Calculated properties

r2SCAN run on V2Si(101) surface (Pnma), Si termination above V finished: surface energy = 2.38 J/m2
HSE06 run on SrCuSeF (P4/nmm), magnesium atom occupying a copper lattice site finished: transition level above valence band (+1/0) = 2.46 eV, transition level below conduction band (+1/0) = 0.03 eV